Calculated properties

According to DFT (r2SCAN), S1 Se1 Zn2 in Cm (+1% uniaxial strain along [100], other dimensions held) has a mean nearest-neighbour distance of 2.374 angstrom, a shortest bond length from S to its first coordination sphere of 2.337 angstrom and a largest S–ligand distance in the first coordination shell of 2.375 angstrom. According to DFT (r2SCAN), Al7 Mo6 in R-3m (+2% uniaxial strain along [0001], other dimensions held) has a mean nearest-neighbour distance of 2.570 angstrom, a shortest bond length from Mo to its first coordination sphere of 2.535 angstrom and a largest Mo–ligand distance in the first coordination shell of 3.167 angstrom. According to DFT (r2SCAN), As1 Ga1 Pt5 in P4/mmm (+3% shear strain between [100] and [001]) has a mean nearest-neighbour distance of 2.575 angstrom, a shortest bond length from As to its first coordination sphere of 2.492 angstrom and a largest As–ligand distance in the first coordination shell of 2.580 angstrom. At the DFT (PBEsol) level, In3 Mn4 W1 in P4/mmm (on the lattice of Ti4WIn3) shows a mean nearest-neighbour distance of 2.815 angstrom and a mean first-shell distance ⟨R⟩ for the Mn site of 2.957 angstrom. At the DFT (r2SCAN) level, Ru1 Zn7 in Fm-3m (+2% uniaxial strain along [001], other dimensions held) shows a mean nearest-neighbour distance of 2.690 angstrom, a shortest bond length from Ru to its first coordination sphere of 2.690 angstrom and a largest Ru–ligand distance in the first coordination shell of 2.717 angstrom. According to DFT (PBEsol), Fe5 Ni2 Rh1 in I4/mmm (on the lattice of Fe5RhPt2) has a mean nearest-neighbour distance of 2.612 angstrom and a mean distance between the nickel site and the 12 closest atoms of 2.622 angstrom. According to DFT (r2SCAN), Ge1 Si3 in P-4m2 (on the lattice of SnSi3) has a mean nearest-neighbour distance of 2.468 angstrom and a mean distance between the germanium site and the 4 closest atoms of 2.495 angstrom. At the DFT (r2SCAN) level, Ni1 Te1 Tl1 in C2/m (on the lattice of NiTlSe) shows a mean nearest-neighbour distance of 2.549 angstrom and a mean distance between the tellurium site and the 3 closest atoms of 2.466 angstrom. At the DFT (r2SCAN) level, N2 Nb1 Ta1 in P-3m1 (on the lattice of TaMoN2) shows a mean nearest-neighbour distance of 2.197 angstrom and a mean distance between the niobium site and the 6 closest atoms of 2.209 angstrom. At the hybrid DFT (HSE06) level, Bi2 O6 W1 in Aea2 (+2% biaxial strain in the (100) plane, other dimensions held) shows a mean nearest-neighbour distance of 1.955 angstrom, a shortest bond length from O to its first coordination sphere of 1.775 angstrom and a largest O–ligand distance in the first coordination shell of 2.847 angstrom. According to DFT (PBEsol), Al2 Sc1 in Fd-3m (on the lattice of TmAl2) has a mean nearest-neighbour distance of 2.909 angstrom and a mean distance between the scandium site and the 16 closest atoms of 3.262 angstrom. At the hybrid DFT (HSE06) level, Cd2 Hg2 S3 Se1 in Pm (-2.25% biaxial strain in the (010) plane, other dimensions held) shows a mean nearest-neighbour distance of 2.533 angstrom, a shortest bond length from Cd to its first coordination sphere of 2.515 angstrom and a largest Cd–ligand distance in the first coordination shell of 2.611 angstrom.